Computed values

Sn5Ge11 (space group Pm), Si_Sn (site 5 of 5), site fraction 1/10 / CAM-B3LYP / calculated largest eigenvalue gap in the neighborhood of the Fermi level 1.774 eV / calculated gap between the highest occupied and lowest unoccupied levels 1.774 eV
Ru2TaGe, thin (100)-oriented layer, about 8 Å thick, orientation given in the ordered crystal's axes, with copper in place of the outermost ruthenium / HSE06 / vacuum work function 4.27 eV
CoMn8 (space group I4/mmm), (1 0 1) surface plane, 9.4-Å-thick slab / PBEsol (remark: doubtful) / electronic DOS in a window of about ±0.2 eV centered on the Fermi energy 1.374 states/eV per atom / spin polarisation near the Fermi level 1.03 % / maximum local spin moment 2.734 Bohr magnetons
Nb4Mo3TaHf4 (space group I4mm) / r2SCAN / calculated energy gap 0.00 eV